compound; space group; method; result
Cs3AgSi4 (cesium silver silicide); Pmmn; r²SCAN; "first-neighbor distance r(Si–Si) 2.39 angstrom; Ag–Si nearest-neighbor distance 2.58 angstrom; Cs–Ag nearest-neighbor distance 3.61 angstrom"
Pd2As2O7; C2/c; r²SCAN; "As–O nearest-neighbor distance 1.66 angstrom; Pd–O nearest-neighbor distance 2.00 angstrom"
Sr2HfIrO6 (strontium hafnium iridium oxide); Fm-3m; r²SCAN; "Ir–O nearest-neighbor distance 1.98 angstrom; Hf–O nearest-neighbor distance 2.04 angstrom; Sr–O nearest-neighbor distance 2.85 angstrom"
intermetallic TmRhSn; P-62m; r²SCAN; "Rh–Sn nearest-neighbor distance 2.73 angstrom; Tm–Rh nearest-neighbor distance 2.95 angstrom"
CaInGaF6 (calcium indium gallium fluoride); P312; r²SCAN; "Ga–F nearest-neighbor distance 1.90 angstrom; Ca–F nearest-neighbor distance 2.26 angstrom; In–F nearest-neighbor distance 2.76 angstrom"
C8H18I4Si2; P-1; r2SCAN+rVV10; "C–H nearest-neighbor distance 1.09 angstrom; first-neighbor distance r(C–C) 1.53 angstrom; Si–C nearest-neighbor distance 1.91 angstrom; Si–I nearest-neighbor distance 2.47 angstrom"
intermetallic HfNbMo; Amm2; r²SCAN; "first-neighbor distance r(Mo–Mo) 2.63 angstrom; Nb–Mo nearest-neighbor distance 2.65 angstrom; Hf–Mo nearest-neighbor distance 3.09 angstrom; Hf–Nb nearest-neighbor distance 3.14 angstrom"
C6H10CdCl4N2; P21/c; r2SCAN+rVV10; "N–H nearest-neighbor distance 1.04 angstrom; H–C nearest-neighbor distance 1.08 angstrom; first-neighbor distance r(C–C) 1.39 angstrom; H–Cl nearest-neighbor distance 2.14 angstrom; Cd–Cl nearest-neighbor distance 2.55 angstrom"